formula; symmetry; case; theory; remark; result
(100) Ca2CdSbBi surface; Cmc21, #36; 9.3 Å slab; r2SCAN; -; CBM depth below vacuum 3.40 eV
(11-20) Y2C electride surface; R-3m, #166; 8.9 Å slab; LDA; -; surface energy per unit area 1.48 J/m2
ordered PtSSe0.5Te0.5; Cm, #8; Cu_i⁰ center, supercell size: 36 atoms; LDA; -; N(E) within ~0.4 eV of E_F 0.304 states/eV per atom
Nb5Se4; I4/m, #87; Au_Nb center (12-fold site), sublattice concentration 1/15; HSE06; -; ΔE_sub 1.39 eV
YTiCu5Pd; Pmm2, #25; -; HSE06; -; theoretical band gap 0.00 eV
(110) Ti4Rh5Al surface; P4/mmm, #123; 4.1 Å slab; r2SCAN; -; N(E) within ~0.2 eV of E_F 0.814 states/eV per atom
ordered Hf0.5Ti0.5FeIrGa; P-4m2, #115; -; PBEsol; -; "lattice parameter a 4.255 Å; c 6.042 Å"
Sn3Ge2Si; Pmm2, #25; Al_Si center (site 1 of 2), sublattice concentration 1/4; HSE06; -; N(E) within ~0.4 eV of E_F 0.157 states/eV per atom
(100) Rb2PdSe2 surface; Immm, #71; 5.7 Å slab; LDA; doubtful; work function Φ 3.02 eV
(001) low-cristobalite BeF2 surface; -; 5.0 Å slab; HSE12; -; theoretical E_g (direct) 9.839 eV
(010) V2Ti2O7 surface; C2/m, #12; 8.6 Å slab; PET-OMat-S (machine-learned potential); -; surface energy per unit area 0.99 J/m2
Ta2Co2Al; P4/mbm; (100) surface, 10.2 Å film; PBEsol; -; surface energy per unit area 2.89 J/m2